We ran r2SCAN+rVV10 on the reaction Si-O + HCl → Si-Cl + H-O of one molecule with one Si-O bond in organosilicate glass (SiCOH) with CH3/Si = 1/3 (Si30C10O55H30 model) (at a typical Si–O–Si linkage of 144°, breaking bond 1.63 Å, target Si bonded to 3 O and 1 C, leaving O to 2 Si) (remark: not checked against measurements; the glass is a bond-switching model) and found that its E(pre-reaction complex) − E(empty glass) − E(free molecule) is 0.29 eV.
When a surface Si atom (bonded to 3 Si, and to Hf of the adsorbate; 1.1 Å below the adsorbate-free surface's top heavy atom) beside reacted HfCl4 (split into Cl3Hf (on Si) and Cl (on Si)) on bare Si(111), with adatoms and rest atoms (2×2) (coverage 0.65 per nm²) is calculated with r2SCAN+rVV10 (remark: the real surface's full reconstruction is left out; other products may be lower), the shortest Si–Si bond length is 2.40 Å, the Si-Si bond length (max) is 2.41 Å and the Si(surface)-Hf(adsorbate) bond distance is 2.83 Å.
When the reaction Si-O + HCl → Si-Cl + H-O of one molecule with one Si-O bond in amorphous Si2N2O (at one 1.64 Å bond picked as typical, with the attacked Si bonded to 1 O and 3 N, and the leaving O to 2 Si at an angle of 126° to the bond) is calculated with transition-state theory on r2SCAN+rVV10 (remark: not checked against measurements; a learned potential made the glass; rough, as the saddle's unstable mode wasn't resolved; no tunnelling or back reaction), the decadic logarithm of the kinetic prefactor in s⁻¹ with the zero-point vibrational term at 25 °C is 11.2, the intrinsic rate constant at 400 °C with the molecule in place at the bond (log10 of the value in s⁻¹) is -10.5, the log10 of the reaction rate per bond in s⁻¹ at 400 °C, in equilibrium with the gas at 1 bar is -18.0, the decadic logarithm of the kinetic prefactor in s⁻¹ with the zero-point vibrational term at 400 °C is 12.0, the intrinsic rate constant at 900 °C with the molecule in place at the bond (log10 of the value in s⁻¹) is -0.7 and the log10 of the reaction rate per bond in s⁻¹ at 900 °C, in equilibrium with the gas at 1 bar is -8.1.
We ran ωB97X-D3(BJ) on gaseous RuI (name: ruthenium monoiodide) and found that its zero-point vibrational energy (ZPVE) is 0.009 eV and its harm. freq. is 146 cm^-1.
When an unsupported (001) nanosheet comprising 6 cationic layers of orthorhombic Pca21-ZrO2 (polar axis: c, substitution: O → 2 F, substitutions per face per cell: 2, cell area: 27 Å², face labels: by as-cut polarization) is calculated with r2SCAN+rVV10 (remark: not checked against measurements; the film left that phase as it relaxed, and what it became depends on the search), the mean M–(μ_2-F) bond distance on the face with negative bound charge is 2.12 Å, the average Bader charge of F bonded to 2 cations at the negative polar face is -0.75 e, the mean M–(μ_3-O) bond distance on the face with negative bound charge is 2.08 Å and the average Bader charge of O bonded to 3 cations at the negative polar face is -1.29 e.
We ran PBE0-D3(BJ)/SMD//B3LYP-D4 on the aqueous cleavage of the P-O bond of PO(OH)2-OSi(OH)3 (a cluster model of phosphosilicate glass) by water (helped by H3PO4) (3 added explicit waters, c(etchant) = 1 mol/L, associative path instead of the lowest path located) (remark: this method missed its lab check) and found that its ΔG‡ at 25 °C (maximum rise in G from the reactants or any prior minimum) is 118.9 kJ mol⁻¹.
When the reaction CH2CHCC* → CHCHCC* + H* on Mo(111) is calculated with harmonic transition-state theory on RPBE//rev-vdW-DF2, the log10(kf/s⁻¹) at 200 °C is 6.6, the log10(kf/s⁻¹) at 300 °C is 7.7, the log10(kf/s⁻¹) at 400 °C is 8.4 and the 300 °C reverse rate constant per site at unit coverages, log10(k/s⁻¹) is 4.7.
We ran DFT (LDA) on Ga0.75Sc0.25N (wurtzite), Al content 50% of cation sites (0 GPa, Al24Sc12Ga12N48 quasirandom supercell, single configuration) and found that its lattice parameter a is 3.214 Å and its unit-cell dimension along the c axis is 5.017 Å.